Calculated properties

crystal; case; theory; remark; result
oxygen vacancy near the a-HfO2/a-InGa3Zn2O8 interface; 6.3 Å into the amorphous InGa3Zn2O8 from interface 1, at a site bonded to 2 Ga + 1 In; TASK; "one site in one model; a nearby site is lower; a lower state of another sort isn't counted; a lower structure may be missing; the same calculation in HSE06 missed its lab check"; transition level above valence band of amorphous InGa3Zn2O8 (+2/0) 1.38 eV
Ga vacancy with extra H near the interface of a-Al2O3 deposited on a-InGa3Zn2O8; 2.2 Å into the amorphous InGa3Zn2O8 from interface 1; DFT-HSE06; "one site in one model; includes a wider rearrangement of the stack; this method missed its lab check"; "transition level above valence band of amorphous InGa3Zn2O8 (+2/+1) 1.11 eV; transition level above valence band of amorphous InGa3Zn2O8 (+1/0) 1.42 eV"